Simulation summary

When double perovskite strontium aluminum niobate is calculated with HSE06 hybrid DFT, the atomic volume is 12 A^3/atom.
We ran HSE06 hybrid DFT on Ra₂CeO₄ in I4/mmm and found that its calculated energy gap is 4.2 eV.
When Ti₇In₂Ga₂B₈ in Pmn2₁ is calculated with r2SCAN meta-GGA, the surface energy for the energetically favored orientation and termination is 0.62 J/m2 and the work function ϕ of the energetically favoured termination of the easiest-to-form crystal face is 4.15 eV.
When PbBe2(PO4)2 in P21/c is calculated with G0W0 with spin-orbit coupling, the calculated energy gap is 7.0 eV.